| compound | symmetry | case | method | remark | result |
|---|---|---|---|---|---|
| monoclinic Sc3InS6 | C2/c, No. 15 | - | HSE06 | - | magnetization M 0.00 μB/atom |
| monoclinic Th5As4Te | C2/m, No. 12 | - | the Boltzmann equation for a metal (on r2SCAN's electron-phonon coupling, with PBEsol's spin-orbit correction) | - | conduction-electron mean free path at 300 K calculated with r2SCAN plus any correction for spin-orbit interaction 5.5 nm; ρ_ph(300 K) 33.23 uOhm cm; line resistivity at 8 nm linewidth and 300 K (square cross-section, r2SCAN with any spin-orbit coupling correction) 48.7 uOhm cm; electron Drude lifetime τ_D at T = 300 K from r2SCAN, with spin–orbit correction if any 9.2 fs; r2SCAN electrical resistivity anisotropy ratio (max/min, including any SOC correction) 1.20; phonon-limited resistivity at 300 K along the most conductive direction (r2SCAN, with any spin-orbit correction) 30.88 uOhm cm |
| orthorhombic Ho3Cu6Sn5 | Immm, No. 71 | - | r2SCAN | - | electrical resistivity due to phonon scattering at 300 K in the direction of highest conductivity, calculated with r²SCAN 21.87 uOhm cm |
| Sc3NbO | Pm-3m | - | r2SCAN, for the best-conducting or the mean polarisation | above a zero of ε1 at 1.34 eV that is too damped to count | lowest plasmon energy (best-conducting or mean polarization) 8.60 eV |
| triclinic SrZnV(PO4)2 | P-1, No. 2 | - | r2SCAN+U | - | atomic volume 12.1 Å^3/atom |
| orthorhombic LaZn2 | Imma, No. 74 | - | r2SCAN | - | magnetization M 0.00 μB/atom |
| hexagonal La2Ni2Te(11-24) surface | P-6m2, No. 187 | no spin | r2SCAN+rVV10 | - | WF 3.05 eV |
| rhombohedral Na2La2TiW2O12 | R-3, No. 148 | no spin | r2SCAN | - | formation energy per atom -2.94 eV/atom |